InGaZnO4 (P2/m), W on In's site next to a vacancy of Zn, Ga and Zn ordered in rows, charge +1, on the In site with 6 O at 2.17 to 2.23 Å, atom: O with 2 Ga at 1.83 to 1.84 Å and 1 Zn at 2.15 Å, 2.1 Å from the defect by HSE06 ΔSCF on r2SCAN geometries (remark: such values missed their lab check) → O 1s XPS chemical shift vs. the equivalent site in the defect-free crystal -0.72 eV, ΔE_B(O 1s) relative to the perfect-crystal O site average -0.45 eV